DFT results

An F atom (in C4F6; bonded to C; F-C 1.37 Å; one of 3 alike) of reacted hexafluorobutadiene (turned into C5H3F6 (with CH3 from the slab, on Si)) on (101)-oriented α-cristobalite SiO2 with 4.9 × 10¹⁴ surface Si-CH3 groups/cm² (coverage 0.61 per nm²) was studied in HSE06 ΔSCF on r2SCAN+rVV10 geometries (remark: not checked against measurements; other products may be lower), where its F 1s CLS (ref. F bonded to C in C4F6 gas, heavy-neighbour distance 1.31 Å) equals -2.79 eV.

Within r2SCAN ΔSCF on r2SCAN+rVV10 geometries, an F atom (bonded to Hf of the surface; accepting an H bond from O) of reacted F2 (split into 2 × F (on Hf)) on amorphous HfO2 with 6.7 OH groups/nm² (coverage 0.84 per nm²) (remark: not checked against measurements; one small patch, and a learned potential made the glass; other products may be lower) is found to have a F 1s binding energy shift relative to F bonded to F in gas-phase F2 of -7.49 eV, a F 1s XPS shift, initial-state part (ref. F bonded to F in F2 gas) of -4.79 eV and a ΔBE_final-state(F 1s) relative to F bonded to F in F2(g) of -2.70 eV.

An F atom (in a molecule with no bond to the surface; bonded to Cl; F-Cl 1.70 Å) of intact adsorbed ClF3 on (2×2)-O_hcp/Ru(0001) at θ_O = 0.25 (coverage 0.99 per nm²) was studied in PBEsol ΔSCF on r2SCAN+rVV10 geometries (remark: not checked against measurements; partly dissociated, with a bond stretched by over 18%; at best metastable, as a reacted form is lower; a charge-transfer final state, so the main line may lie higher), where its shift in fluorine 1s binding energy, referred to the vacuum level by adding the adsorbate-free surface's work function, from that of Cl-bonded F lying 1.61 Å from its heavy neighbor in ClF3 vapor equals -6.17 eV.

An F atom (bonded to Si of the surface; one of 2 alike) of reacted XeF2 (split into Xe (with no bond to the surface) and 2 × F (on Si)) on F-covered Si(100)-p(2×1) with all dimers doubly occupied (one F per dimer Si) (coverage 0.85 per nm²) was studied in HSE06 ΔSCF on r2SCAN+rVV10 geometries (remark: not checked against measurements; other products may be lower), where its chemical shift ΔEb of the fluorine 1s binding energy relative to fluorine bonded to xenon in XeF2 vapour equals 0.85 eV.